formula	symmetry	theory	result
CeYbCuTe3	Cmcm	r2SCAN+rVV10	formation energy relative to the convex hull 80 meV atom⁻¹; cohesive energy per atom 4.35 eV atom⁻¹; ρ 7.20 g/cm³; formation enthalpy with spin-orbit coupling -1.289 eV atom⁻¹
tetragonal ZrCuGeAs	#129	r2SCAN	imaginary part of the dielectric constant due to interband transitions at 3 eV 16; imaginary part of the dielectric constant due to interband transitions at 5 eV 11
monoclinic AgGeTaO5	#15	r2SCAN + spin-orbit coupling	spin splitting ΔE_VB 0.00 meV; linear-in-k valence-band spin-splitting parameter 0.00 eV Å; CB spin splitting 0.00 meV; k-linear conduction-band spin-splitting coefficient 0.00 eV Å
CuAg4	C2/m	r2SCAN	copper 3d density of states at the Fermi energy per eV per copper atom 0.089; silver 4d density of states at the Fermi energy per eV per silver atom 0.039
rhombohedral NiGaS2	#160	r2SCAN	volume-normalised absorption cross-section of a small spherical particle in water over 400–700 nm 14 μm²/μm³; volume-normalised absorption cross-section of a small spherical particle in water over 700–1350 nm 15 μm²/μm³
MgAl4S7	Pmn21	r2SCAN	electron effective mass m_n* (density of states) 0.40 m_0; 300 K effective density of conduction-band states N_C 6.4e+18 cm^-3; ΔE to next CB 0.33 eV; hole mass 2.2 m_0; density of states effective mass of holes 6.3 m_0; valence band effective density of states N_v at 300 K 4e+20 cm^-3
HfFeCo2B	P4/mmm	r2SCAN	imaginary part of the dielectric constant due to interband transitions at 0.5 eV 13; imaginary part of the dielectric constant due to interband transitions at 0.75 eV 16; imaginary part of the dielectric constant due to interband transitions at 1 eV 27; imaginary part of the dielectric constant due to interband transitions at 1.25 eV 23; imaginary part of the dielectric constant due to interband transitions at 1.5 eV 18; imaginary part of the dielectric constant due to interband transitions at 2 eV 20
rhombohedral Sc4RuCu2In	#166	r2SCAN	density of states at the Fermi level 0.57 per eV per atom